Computed values

| formula | symmetry | functional | formation energy per atom [eV atom⁻¹] |
|---|---|---|---|
| Ba2P2S6 | P-3m1 | r2SCAN+rVV10 | -1.36 |
| Ca₄Ni₃Sc(P₂O₇)₄ | #1 | r2SCAN+U | -2.71 |
| HfGe₂MoTe₃O₂F₁₆ | #5 | r2SCAN+rVV10 | -2.55 |
| SbTe₂ | #156 | r2SCAN+D4 | -0.09 |
| Co₃Al₄ | #230 | DFT-r2SCAN | -0.42 |
| YInS2 | C2 | r2SCAN+rVV10 | -1.62 |
| BeGeTeO₆ | #102 | r2SCAN+rVV10 | -1.70 |
| Hf(CN₂)₂ | #136 | DFT-r2SCAN | -0.59 |
| Nb₁₆Co₁₅Ge₁₆ | #25 | DFT-r2SCAN | -0.48 |
| SrGa₂SeS₃ | #70 | DFT-r2SCAN | -1.34 |
| InSeS | #14 | r2SCAN+rVV10 | -0.52 |
| Ta₁₂TlGe₃C₆Se₆ | #189 | DFT-r2SCAN | -0.72 |